{"compound": "cesium yttrium actinium selenide Cs₃YAc₂Se₆", "space_group": "C2/m, No. 12", "method": "r2SCAN+rVV10", "Vzz at the Y nucleus [×10²¹ V/m²]": 0.98, "asymmetry parameter of the electric field gradient at Y": 0.26, "Vzz at the Ac nucleus [×10²¹ V/m²]": 13.0, "asymmetry parameter of the electric field gradient at Ac": 0.04}
{"compound": "niobium vanadium boride NbV₂B", "space_group": "Cmcm, No. 63", "method": "r²SCAN", "reflectivity for light of wavelength 450 nm [%]": 52, "reflectivity for light of wavelength 550 nm [%]": 54, "reflectivity for light of wavelength 633 nm [%]": 55, "reflectivity for light of wavelength 650 nm [%]": 55}
{"compound": "ordered Cs₀.₂₅Rb₀.₇₅I", "space_group": "Pm3̄m, No. 221", "method": "r2SCAN+SOC", "r2SCAN Eg w/ SOC [eV]": 4.17}
{"compound": "zirconium aluminum silicide Zr₂AlSi", "space_group": "P2₁/m, No. 11", "method": "r²SCAN", "G [GPa]": 80.0, "Young's modulus E [GPa]": 199, "transverse contraction ratio": 0.24, "theoretical density [g/cm^3]": 5.24, "inverse volume compressibility [GPa]": 128, "universal anisotropy index A^U": 0.86}
{"compound": "NiUS3", "space_group": "Pnma", "method": "r²SCAN", "theoretical band gap with SOC [eV]": 0.00}
{"compound": "silver bismuth palladium fluoride AgBiPdF₆", "space_group": "P4₂nm, No. 102", "method": "r²SCAN", "net magnetization [μ_B/atom]": 0.0}
{"compound": "calcium magnesium antimonide Ca₂MgSb₂", "space_group": "P2₁/c, No. 14", "method": "r2SCAN+rVV10", "formation energy per atom [eV atom⁻¹]": -1.0}
{"compound": "niobium fluoride Nb₂F₅", "space_group": "Im3̄m, No. 229", "method": "HSE", "theoretical Eg (direct) [eV]": 1.84}